Simulation summary

Compound & System & Functional & Remark & Result \\
\hline
H-transfer step from adsorbed CH₃CH₂CH₂CH to the Rh(111) surface, CH₃CH₂CH₂CH* → CH₃CH₂CH₂C* + H* & - & rev-vdW-DF2 & not checked against measurements & reaction energy for separately adsorbed reactants and products -0.78 eV \\
AlMe adsorbed on bare Cu(111) & molecular adsorption, coverage 1.14 nm⁻² & RPBE & the same calculation in r2SCAN+rVV10 missed its lab check & E_ads (negative for stable adsorption) -2.40 eV \\
Hf(OtBu)4 adsorbed on Mo(110), with half a layer of O in threefold hollows (2×1) & molecular adsorption, coverage 0.55 nm⁻² & r2SCAN+rVV10 & not checked against measurements; at best metastable, as a reacted form is lower in r2SCAN+rVV10 & E_ads (negative for stable adsorption) -1.69 eV \\
amorphous HfO₂ surface bearing 6.7 OH groups per nm² & reaction O-H* + Hf(NEtMe)4 → O-Hf(NEtMe)3* + HNEtMe (Hf(NEtMe)4 = tetrakis(ethylmethylamido)hafnium) at a full inhibitor layer of aniline (bound by aniline + OH* → C6H6N* + H2O; 4.2 per nm²), less one molecule per cell,, 1.19 nm² supercell, gas pressure 10 Pa & transition-state theory on optB88-vdW//r2SCAN+rVV10 & not checked against measurements; a surface atom is drawn up, over an unknown barrier; an unconfirmed saddle; crowded by its periodic images; one patch of a glass that a learned potential made; with estimated vibrations & log10 of the net turnover frequency in s⁻¹ at 150 °C, neglecting competing reactions -5.2; log10 of the net turnover frequency in s⁻¹ at 250 °C, neglecting competing reactions -5.0; log10 of the net turnover frequency in s⁻¹ at 350 °C, neglecting competing reactions -4.8 \\